Q: What does LDA give for a neutral S monovacancy (VS) (site 2 of 2) in TiMo3S2Se6 [P3m1] (48-site supercell)?
A: The electronic density of states near the Fermi level (within about 0.4 eV) is 0.224 states/eV per atom.